Formula; Space group; Functional; Result
Ba3La3MgSe8; R-3m, no. 166; r2SCAN+rVV10; "Ba 5p PDOS per atom integrated over occupied states 6.0; mean energy of the filled barium 5p states measured from the Fermi level -14.28 eV; La 5d PDOS per atom integrated over occupied states 1.8; La 4f PDOS per atom integrated over occupied states 0.2; mean energy of the filled lanthanum 4f states measured from the Fermi level -2.97 eV; Se 4p PDOS per atom integrated over occupied states 5.0"
La3NiZn2; Pnma, no. 62; DFT (r2SCAN); "Drude plasma energy ħΩ_p 2.11 eV; root-mean-square Fermi velocity 2.29 ×10⁵ m/s; ρ0λ product 27.4 ×10⁻¹⁶ Ω m²; min. plasma freq. 2.01 eV; highest plasma frequency ωp in any direction 2.25 eV; ρλ along the most favorable axis 24.8 ×10⁻¹⁶ Ω m²"